Computed values

Task: estimate the DFT (PBEsol) result for the (10-11) surface plane of rhombohedral Pt4Rh (R-3m, #166) (4.8 Å film).
Answer: surface energy per unit area 2.20 J/m2

Task: estimate the HSE03+SOC result for a (11-20) film of Co2NiSi3 (about 8 Å thick ({110} on the underlying cubic axes)).
Answer: E_vac − EF 4.95 eV

Q: What does DFT (PBEsol) give for the (11-20) surface plane of hexagonal PdTiGe (P6_3mc, #186) (6.3 Å film)?
A: The density of states within about 0.2 eV of the Fermi energy is 1.060 states/eV per atom.

Q: What does GAM give for the (010) surface plane of orthorhombic Ga2Rh2Sr (Fddd, #70) (7.8 Å film)?
A: The surface energy per unit area is 1.03 J/m2.

Task: estimate the vdW-DF-cx result for the (001) surface plane of tetragonal UNa4O5 (I4/m, #87) (9.2 Å film).
Answer: VBM depth below vacuum 4.10 eV

Task: estimate the r2SCAN meta-GGA result for Br(Se) (6-fold site) in hexagonal Nb3Se4 (P6_3/m, #176) (1 in 24).
Answer: lattice constant a 10.15 angstrom, unit-cell parameter c 3.480 angstrom, avg. dopant–NN distance (6 neighbors) 2.825 angstrom and per-atom volume change ΔV/V0 0.781 %

Q: What does MACE-MPA-0 (machine-learned potential) give for monoclinic Ti2AlKO6 (C2/c, #15)?
A: The shear modulus (VRH average) is 30.24 GPa, the aggregate Young's modulus Y (VRH) is 79.05 GPa, the Poisson's ratio (Hill) is 0.307, the polycrystalline longitudinal sound velocity is 6.236 km/s, the polycrystalline transverse sound velocity is 3.291 km/s and the Debye temperature ΘD from the average sound velocity is 440.9 K.

Q: What does r2SCAN meta-GGA give for the (100) surface plane of tetragonal SnAg2CaS4 (I-42m, #121) (9.2 Å film)?
A: The electron affinity (EA) is 3.90 eV.